Calculated properties

zinc-blende GaAs, B-H pair (B_Ga–H_i), charge-state-specific ground-state geometry
functional: DFT-r2SCAN
lowest principal value of the elastic dipole tensor for q = +1, EF = E_VBM (positive = expansive): -5.4 eV
second-largest principal value of the elastic dipole tensor Pij at q = +1 with the Fermi level at the valence band edge (positive sign for expansion): -5.4 eV
maximum eigenvalue of the elastic dipole tensor Pij for q = +1 and EF = E_VBM (positive = expansive): -0.5 eV

HfO2 [Pca21], Si on Hf's site next to interstitial O, in its lowest form at each charge
functional: DD-r2SCAN
remark: the supercell may bias an open shell's anisotropy; not checked against measurements
lowest principal value of the elastic dipole tensor for q = +1, EF = E_VBM (positive = expansive): -1.2 eV
second-largest principal value of the elastic dipole tensor Pij at q = +1 with the Fermi level at the valence band edge (positive sign for expansion): 2.8 eV
maximum eigenvalue of the elastic dipole tensor Pij for q = +1 and EF = E_VBM (positive = expansive): 18.1 eV

InGaZnO4 [P2/m], Sn on In's site next to Zn on Ga's site, with its cations ordered, in its lowest form at each charge
functional: HSEsol
remark: not checked against measurements
lowest eigenvalue of the elastic dipole tensor in charge state 0 (positive for lattice expansion): -0.3 eV
middle principal value of the elastic dipole tensor Pij at q = 0 (positive = expands the crystal): 1.0 eV
largest principal value of the elastic dipole tensor in charge state 0 (positive for lattice expansion): 2.4 eV

low quartz (SiO2), interstitial O (O_i), charge-state-specific ground-state geometry
functional: DFT-HSE06
remark: the supercell may bias an open shell's anisotropy; not checked against measurements
lowest principal value of the elastic dipole tensor for q = -1, EF = E_VBM (positive = expansive): -2.7 eV
second-largest principal value of the elastic dipole tensor Pij at q = -1 with the Fermi level at the valence band edge (positive sign for expansion): 0.4 eV
maximum eigenvalue of the elastic dipole tensor Pij for q = -1 and EF = E_VBM (positive = expansive): 7.2 eV